Calculated properties

compound  case  method  remark  result
alpha-cristobalite SiO2 (101) surface carrying 4.9 × 10¹⁴ single silanols/cm²  band of the O-H stretch of hydrogen-bonded OH bonded to Si (one mode per cell) at the reacting site after the step Mo(CO)6 → Mo(CO)5* + CO, computational cell 1.6 nm² in area  r²SCAN+rVV10  such values missed their lab check in r2SCAN+rVV10; the product may have lower forms  harmonic wavenumber 3715 cm-1; harmonic wavenumber with D in place of H 2705 cm-1
H-passivated Si(100)-2×1 surface made up of H–Si–Si–H dimers  gain peak (mostly the Si-H stretch of SiH bonded to three Si) in the infrared difference spectrum (after less before, reacting groups only, field normal to the surface, 20 cm-1 line width) of the step Si-H* + RuCp2 → Si-Ru(C5H5)* + CpH, computational cell 1.2 nm² in area  r²SCAN+rVV10  the product may have lower forms  harmonic wavenumber 2136 cm-1